{"compound": "α-ZrSi", "space_group": "Pnma", "method": "MS-PBEl", "electronic density of states near the Fermi level (within about 0.4 eV) [states/eV per atom]": 0.300}